| Compound | Space group | System | Functional | Remark | Result |
|---|---|---|---|---|---|
| HfMoGa6 | P4/mmm | - | r²SCAN+D3(BJ) | - | N(E) within ~0.4 eV of EF 0.365 states/eV per atom |
| F2HfO6P2 | P-3m1, No. 164 | - | HSE06+D3 | - | theoretical electronic band gap 6.7 eV |
| GeInTe | R-3m, No. 166 | - | HSE12 | - | theoretical highest occupied to lowest unoccupied eigenvalue gap 0.098 eV |
| Ge2K2O7Pb2 | P-3, No. 147 | neutral oxygen vacancy (VO) (4-fold site), 26-atom cell | HSE06 | - | theoretical largest Eg near the Fermi energy 2.797 eV; theoretical highest occupied to lowest unoccupied eigenvalue gap 2.797 eV |
| IrRu2 (10-10) | P-3m1, No. 164 | 4.7 Å film | r2SCAN | doubtful | N(E) within ~0.2 eV of EF 1.266 states/eV per atom |
| Cd2SSe7Te2Zn8 | C2, No. 5 | - | LDA | - | effective mass of electrons 0.07 mₑ |
| N5Ti2VZr2 | R3m, No. 160 | carbon incorporated on the nitrogen sublattice (C_N) (next to 3 V and 3 Zr), 1 in 20 | r2SCAN | doubtful: the cells may be in different spin or electronic states, so their differences needn't come from the stated change | electron spin polarization in an energy window around EF 0.78 %; net μ_spin per cell 0.425 μ_B; largest single-site spin moment (m_max) 1.646 μ_B |
| Ga6MgZr | P4/mmm, No. 123 | neutral zirconium vacancy (VZr), 32-atom cell | v2-sregTM | - | N(E) within ~0.4 eV of EF 0.388 states/eV per atom |
| Ba2BiCa2OP | I4mm, No. 107 | neutral interstitial calcium (Ca_i), 35-atom cell, from the pure elements | HSE06 | doubtful: it includes the strain energy of another functional's geometry | formation enthalpy 2.7 eV |
| LaO3Y | C2/m, No. 12 | - | PBEsol | - | density 6.231 g cm⁻³; average nearest-neighbor distance ⟨dNN⟩ 2.287 Å; unit cell dimension a 13.44 Å; length of lattice vector b 3.814 Å; c 6.499 Å; β (conventional cell) 118.0 deg |
| In6LaY | P4/mmm, No. 123 | aluminum incorporated on the indium sublattice (AlIn) (next to 8 In, 2 La and 2 Y), 1 in 24 | LDA | doubtful: it includes the strain energy of another functional's geometry | substitutional energy 0.3 eV |
| alpha2-AlTi3 | - | strontium incorporated on the titanium sublattice (SrTi), 1 in 18 | rev-vdW-DF2 | doubtful: it includes the strain energy of another functional's geometry | substitutional energy 3.3 eV |